Computed values

At the DFT (PBEsol) level, cubic titanium(II) hydride shows a near-Fermi-level density of states (DOS, window half-width ≈ 0.2 eV) of 0.565 states/eV per atom, a ⟨v$_F$⟩ of 1.924 10⁵ m/s, an orientationally averaged unscreened plasma frequency of 2.943 eV and a direction-averaged ρλ of 10.70 10⁻¹⁶ Ω m². At the DFT (PBEsol) level, Ga$_5$N$_2$As$_3$ (space group C2) (under biaxial strain of -1% in the (100) plane) shows a lattice constant a of 11.38 angstrom, a lattice constant b of 5.128 angstrom, a unit cell dimension c of 8.043 angstrom, a theoretical density of 5.849 g cm⁻³, a mean nearest-neighbour (NN) spacing of 2.110 angstrom and a shortest N nearest-neighbour distance of 1.967 angstrom. According to GFN1-xTB (tight binding), W3MoSe8 (space group Pmm2) (+3% uniaxial strain along [010], other dimensions held) (remark: doubtful) has a harmonic mean of the directional hole effective masses of 1.194 m_0. At the MACE-MPA-0 (machine-learned potential) level, PtNiGa$_2$ (space group P4/mmm) (+2.4% (001) biaxial strain, out-of-plane dimension fixed) (remark: doubtful: it relaxed to a cell whose proportions differ from the given one's by over 8%) shows an E$_{strain}$ of 14.18 meV per atom and a mean biaxial stress (tension positive) of 6.406 GPa. According to DFT (PBE), ordered Sn$_{0.5}$Si$_{0.5}$O$_2$ (space group Cmmm) (-3% (001) biaxial strain, out-of-plane dimension fixed) has an E$_{strain}$ of 30.66 meV per atom and a mean biaxial stress (tension positive) of -17.43 GPa. At the DFT (r2SCAN) level, ordered Cd$_{0.75}$Mg$_{0.25}$S$_{0.75}$Se$_{0.25}$ (space group P3m1) (remark: doubtful: it includes the strain energy of another functional's geometry) shows a ΔH$_f$ of -1.00 eV per atom. According to GLLB-SC, Mg$_3$F$_2$Br$_4$ (space group I4/mmm) has a calculated energy band gap of 6.78 eV. At the revPBE level, a sheet of PbGeS2Se2 shows a near-Fermi-level density of states (DOS, window half-width ≈ 0.2 eV) of 0.241 states/eV per atom. At the PET-OMat-S (machine-learned potential) level, NiCu$_4$Zn$_5$ (space group P4/mmm) (+1.6% (001) biaxial strain, out-of-plane dimension fixed) shows an E$_{strain}$ of 4.670 meV per atom and a mean biaxial stress (tension positive) of 3.495 GPa. According to WC, ZrNbN$_2$ (space group I4$_1$/amd) has a N(E$_F$) of 0.426 states/eV per atom and an energy difference ΔE with respect to the P3m1 phase of -455.6 meV per atom. At the DFT (r2SCAN) level, Hf2ZrSiO8 (space group I-4m2) (+1.5% biaxial strain in the (001) plane, other dimensions held) shows a conduction-band effective mass of 0.64 m_0. According to PET-OMat-S+D3(BJ) (machine-learned potential), LuNiP (space group F$\bar{4}$3m) has a mean atomic volume of 16.0 Å³ per atom.